Calculations on monoclinic Mn2Pd3Ag5Au (Cm, monoclinic) with DFT-PBEsol yield an average nearest-neighbor distance around Au (CN = 12) of 2.809 Å and an average nearest-neighbor distance around Ag (CN = 12) of 2.806 Å.